DFT results

GW (G0W0 from r2SCAN) run on PbZrO₄ (space group I4₁/a, #88) finished: calculated minimum direct band gap = 3.04 eV, Z factor at the valence band edge = 0.74, CBM quasiparticle weight Z = 0.79, bandgap calculated with spin–orbit coupling (SOC) = 3.06 eV, calculated lowest direct bandgap including spin-orbit interaction = 3.06 eV
r2SCAN+rVV10 run on CdIrBr₆ (space group C2/m, #12) finished: ΔH_f = -0.5 eV atom⁻¹
r2SCAN+U run on Bi4FeAl7O18 (space group P2) finished: ΔH_f = -2.6 eV atom⁻¹
r2SCAN with spin–orbit coupling run on Rb₃Rh₂Br₉ (space group P6₃/mmc, #194) finished: VB spin splitting = 0.00 meV, VB spin-splitting coefficient α = 0.00 eV Å, SOC-induced conduction-band spin splitting = 0.00 meV, linear spin-splitting coefficient of the conduction band = 0.00 eV Å